Computed values

| Compound | Case | Functional | Remark | Result |
|---|---|---|---|---|
| methylated a-SiO2 representing SiOCH, with surface densities of 2.8 nm⁻² for Si-CH3 and 1.4 nm⁻² for OH | reaction O-H* + MoCl5 → O-MoCl4* + HCl at a full inhibitor layer of bis(dimethylamino)dimethylsilane (bound by SiMe2(NMe2)2 + H* → SiC4H12N* + C2H7N; 0.7 per nm²), A = 1.45 nm², P = 10 Pa | transition-state theory on HSE06-D3(BJ)//r²SCAN+rVV10 | not checked against measurements; its electronic state is in doubt; one patch of a glass that a learned potential made; the adsorbed precursor is ionized, so this holds only at about one per cell; the slab may have a lower form; with estimated vibrations | Arrhenius activation energy of the reaction from the adsorbed state (400 °C) 2.46 eV; log10 of the rate constant of the reaction from the adsorbed state in s⁻¹ (400 °C) -6.6 |
| clean tungsten (110) surface | reaction HfCp(OMe)3 → C8H13HfO3* + H* (by C-H scission; HfCp(OMe)3 = (cyclopentadienyl)trimethoxohafnium) at a full inhibitor layer of acetylacetone (enol) (bound by Hacac → C5H7O2* + ½ H2; 2.7 per nm²), less one molecule per cell,, A = 1.48 nm², P = 10 Pa | transition-state theory on r²SCAN+rVV10 | not checked against measurements; from a constrained structure, not a true saddle; with estimated vibrations | Arrhenius activation energy of the reaction from the adsorbed state (250 °C) 0.87 eV; log10 of the prefactor of the reaction from the adsorbed state in s⁻¹ (250 °C) 13.1; log10 of the rate constant of the reaction from the adsorbed state in s⁻¹ (250 °C) 4.7; log10 of the reaction probability per collision (250 °C) 0.0 |
| amorphous HfO2 with 6.7 OH per nm² | reaction O-H* + HfCl4 → O-HfCl3* + HCl at a full inhibitor layer of butylphosphonic acid (bound by BuPO3H2 + OH* → PC4H10O3* + H2O; 3.3 per nm²), less one molecule per cell,, 1.19 nm² cell, gas at 10 Pa | transition-state theory on rev-vdW-DF2//r²SCAN+rVV10 | not checked against measurements; an unconfirmed saddle; one patch of a glass that a learned potential made; with estimated vibrations | Arrhenius activation energy of the reaction from the adsorbed state (250 °C) 0.28 eV; log10 of the rate constant of the reaction from the adsorbed state in s⁻¹ (250 °C) 10.5; log10 of the reaction probability per collision (250 °C) 0.0 |
| clean ruthenium (0001) surface | reaction Ru(C6H6)(chd) → C12H13Ru* + H* (by C-H scission; Ru(C6H6)(chd) = (benzene)(1,3-cyclohexadiene)ruthenium) at a full inhibitor layer of acetylacetone (enol) (bound by Hacac → C5H7O2* + ½ H2; 2.5 per nm²), A = 1.57 nm², P = 10 Pa | transition-state theory on r²SCAN+rVV10 | not checked against measurements; an unconfirmed saddle; the inhibitors move aside, over an unknown barrier; with estimated vibrations | Arrhenius activation energy of the reaction from the adsorbed state (250 °C) 1.01 eV; log10 of the prefactor of the reaction from the adsorbed state in s⁻¹ (250 °C) 12.9; log10 of the rate constant of the reaction from the adsorbed state in s⁻¹ (250 °C) 3.2; log10 of the reverse rate constant in s⁻¹ (250 °C) 11.4; log10 of the reaction probability per collision (250 °C) -7.3 |
| a-Si3N4 slab terminated by NH2 (4.3 nm⁻²) and NH (4.3 nm⁻²) | reaction [C2H3O2]* + WCl5 → Cl* + [C2H3O2]WCl4 at a full inhibitor layer of acetic acid (bound by AcOH + NH2* → C2H3O2* + NH3; 4.3 per nm²), A = 1.16 nm², P = 10 Pa | transition-state theory on optB88-vdW//r²SCAN+rVV10 | not checked against measurements; its edge-sharing tetrahedra may be unusually reactive; one patch of a glass that a learned potential made; the slab has a lower form; with estimated vibrations | Arrhenius activation energy of the reaction from the adsorbed state (400 °C) 1.24 eV; log10 of the rate constant of the reaction from the adsorbed state in s⁻¹ (400 °C) 4.0; log10 of the reaction probability per collision (400 °C) -6.2 |
| O-Ru(PhEt)(Et-chd·H)* on a-Al2O3 (7.2 OH per nm²), formed by reaction of Ru(PhEt)(Et-chd) with O-H* | reaction Ru(PhEt)(Et-chd·H)* + H2 → Ru(Et-chd·H)(H2)* + PhEt (with further changes of bonds), A = 1.11 nm², P = 10 Pa | transition-state theory on r²SCAN+rVV10 | not checked against measurements; a higher saddle may lie on the way; a lower path may exist; one patch of a glass that a learned potential made; the slab has a lower form | Arrhenius activation energy of the reaction from the adsorbed state (250 °C) 0.26 eV; log10 of the prefactor of the reaction from the adsorbed state in s⁻¹ (250 °C) 11.7; log10 of the rate constant of the reaction from the adsorbed state in s⁻¹ (250 °C) 9.1; log10 of the reaction probability per collision (250 °C) -3.5 |
| TiN(100) (clean surface) | reaction Hhfac → hfac* + H* (by O-H scission, with the H going to the surface's N; Hhfac = hexafluoroacetylacetone (enol)), A = 1.16 nm², P = 10 Pa | transition-state theory on optB88-vdW//r²SCAN+rVV10 | r2SCAN+rVV10 missed its lab check on sticking probabilities | Arrhenius activation energy of the reaction from the adsorbed state (250 °C) 0.63 eV; log10 of the rate constant of the reaction from the adsorbed state in s⁻¹ (250 °C) 5.8; log10 of the reverse rate constant in s⁻¹ (250 °C) 10.7; log10 of the forward rate per site in s⁻¹, ignoring the reverse reaction (250 °C) 4.2 |